Calculated properties

1. Ag3Pt5 (space group Amm2, No. 38), lattice parameters set to Ag3Au5 values: M11-L electronic density of states near the Fermi level (within about 0.2 eV) 0.541 states/eV per atom
2. TiVS4 (space group P2/m, No. 10): r2SCAN+D3(BJ) electronic density of states near the Fermi level (within about 0.2 eV) 0.355 states/eV per atom, spin polarization ratio near the Fermi energy 82.66 %, VRH shear modulus G 30.92 GPa, E_Hill 74.87 GPa, highest spin magnetic moment among all atomic sites 1.129 Bohr magnetons, Poisson's ratio (Hill) 0.210
3. Li4Co (space group I4/m, No. 87): r²SCAN electronic density of states near the Fermi level (within about 0.2 eV) 0.404 states/eV per atom, spin polarization ratio near the Fermi energy -17.55 %, highest spin magnetic moment among all atomic sites 1.963 Bohr magnetons
4. W2Ir3Zn (space group P4/mmm): GGA-PBEsol electronic density of states near the Fermi level (within about 0.2 eV) 0.469 states/eV per atom, VRH shear modulus G 161.6 GPa, E_Hill 410.9 GPa, elastic constant C11 598.4 GPa, elastic constant C12 121.5 GPa, elastic constant C13 214.1 GPa
5. Pt7Pd (space group Fm-3m, No. 225): BLYP (remark: doubtful) electronic density of states near the Fermi level (within about 0.2 eV) 1.907 states/eV per atom
6. YMoPb (space group P4/nmm), on the lattice of YMoGe: HSE electronic density of states near the Fermi level (within about 0.2 eV) 0.620 states/eV per atom
7. ZnLa2N2 (space group I4/mmm): r²SCAN electronic density of states near the Fermi level (within about 0.2 eV) 0.344 states/eV per atom, direction-averaged ωp 4.253 eV, bare in-plane plasma frequency ωp,ab 3.540 eV, Drude plasma energy ħω_p along the c axis 5.404 eV, ρ × λ (directional average) 17.63 10⁻¹⁶ Ω m², basal-plane ρλ 22.43 10⁻¹⁶ Ω m²
8. TiZrTaSe6 (space group P3m1, No. 156), (0001) plane strained biaxially by -0.75%: DFT-LDA electronic density of states near the Fermi level (within about 0.2 eV) 0.414 states/eV per atom, energy relative to the unstrained structure 1.206 meV per atom, average in-plane normal stress (+ tensile, − compressive) -1.105 GPa
9. eta-AuSn4 (space group Ccce, No. 68), uniaxial strain ∥ [100]: -1.5%: MVS electronic density of states near the Fermi level (within about 0.2 eV) 0.368 states/eV per atom
10. BaGaGe (space group P-6m2), on the lattice of BaAuGe: HSE electronic density of states near the Fermi level (within about 0.2 eV) 0.405 states/eV per atom, mean carrier speed at the Fermi energy 6.858 10⁵ m/s
11. MgYIr2In2 (space group P-3m1, No. 164): GGA-PBEsol electronic density of states near the Fermi level (within about 0.2 eV) 0.405 states/eV per atom, VRH shear modulus G 29.42 GPa, E_Hill 80.99 GPa, elastic constant C11 197.6 GPa, elastic constant C12 155.8 GPa, elastic constant C13 70.48 GPa
12. NiAl4Si (space group P4/mmm), on the lattice of PtAl4Si: AM05 electronic density of states near the Fermi level (within about 0.2 eV) 0.347 states/eV per atom
13. TaTiGe2Si2 (space group C2/m): GGA-PBEsol electronic density of states near the Fermi level (within about 0.2 eV) 0.483 states/eV per atom, VRH shear modulus G 106.0 GPa, E_Hill 258.1 GPa, direction-averaged ωp 5.108 eV, ρ × λ (directional average) 11.50 10⁻¹⁶ Ω m², Poisson's ratio (Hill) 0.217
14. Sc4SiSe3 (space group I4/mmm, No. 139): HSE electronic density of states near the Fermi level (within about 0.2 eV) 0.317 states/eV per atom
15. SrAuP (space group P-6m2, No. 187): DFT-LDA electronic density of states near the Fermi level (within about 0.2 eV) 0.296 states/eV per atom, mean carrier speed at the Fermi energy 4.126 10⁵ m/s
16. PdNiSn4 (space group P4/mmm, No. 123): WC electronic density of states near the Fermi level (within about 0.2 eV) 0.433 states/eV per atom
17. Ba2AuIn3 (space group Cm), -1.5% biaxial strain in the (001) plane: HSE electronic density of states near the Fermi level (within about 0.2 eV) 0.562 states/eV per atom, energy relative to the unstrained structure 3.510 meV per atom, average in-plane normal stress (+ tensile, − compressive) -1.170 GPa
18. LaOsSi3 (space group I4mm), -2% biaxial strain in the (001) plane: WC electronic density of states near the Fermi level (within about 0.2 eV) 0.374 states/eV per atom
19. CoP (space group Pnma): r²SCAN electronic density of states near the Fermi level (within about 0.2 eV) 0.499 states/eV per atom
20. SrPt2Cd3 (space group P6/mmm): HSE electronic density of states near the Fermi level (within about 0.2 eV) 0.322 states/eV per atom
21. ScAgGa (space group P-6m2, No. 187): rSCAN electronic density of states near the Fermi level (within about 0.2 eV) 0.680 states/eV per atom, mean carrier speed at the Fermi energy 4.407 10⁵ m/s
22. YZn5Sb (space group P4/mmm): GGA-PBEsol electronic density of states near the Fermi level (within about 0.2 eV) 0.469 states/eV per atom, VRH shear modulus G 31.51 GPa, E_Hill 81.65 GPa, elastic constant C11 96.47 GPa, elastic constant C12 55.27 GPa, elastic constant C13 42.23 GPa
23. vanadium sesquisulfide (V2S3) (space group R-3c, No. 167): r²SCAN electronic density of states near the Fermi level (within about 0.2 eV) 0.613 states/eV per atom
24. WMoCSi (space group Pmm2, No. 25): r2SCAN+SOC electronic density of states near the Fermi level (within about 0.2 eV) 0.455 states/eV per atom, mean carrier speed at the Fermi energy 3.710 10⁵ m/s
25. AgAu2Al (space group Cm, No. 8): vdW-DF3-opt1 electronic density of states near the Fermi level (within about 0.2 eV) 0.235 states/eV per atom, mean carrier speed at the Fermi energy 9.494 10⁵ m/s
26. Ca2CoNiIn4 (space group Amm2, No. 38): DFT-LDA electronic density of states near the Fermi level (within about 0.2 eV) 0.674 states/eV per atom
27. MgSnTe2 (space group R-3m), at 2 GPa: HSE12s electronic density of states near the Fermi level (within about 0.2 eV) 0.018 states/eV per atom
28. BaScZn (space group P4/mmm, No. 123): HSE electronic density of states near the Fermi level (within about 0.2 eV) 1.071 states/eV per atom
29. ordered In0.6Ga0.4Bi (space group R3m, No. 160): HSE electronic density of states near the Fermi level (within about 0.2 eV) 0.049 states/eV per atom
30. PdSn2 (space group Fm-3m, No. 225): MS-B86bl electronic density of states near the Fermi level (within about 0.2 eV) 0.372 states/eV per atom, mean carrier speed at the Fermi energy 9.813 10⁵ m/s
31. Y3ZrO (space group Pm-3m, No. 221): OFR2 electronic density of states near the Fermi level (within about 0.2 eV) 1.230 states/eV per atom
32. MgZrCuZn (space group F-43m): GGA-PBEsol electronic density of states near the Fermi level (within about 0.2 eV) 0.410 states/eV per atom, mean carrier speed at the Fermi energy 5.988 10⁵ m/s, VRH shear modulus G 53.31 GPa, E_Hill 136.2 GPa, elastic constant C11 145.8 GPa, elastic constant C12 80.04 GPa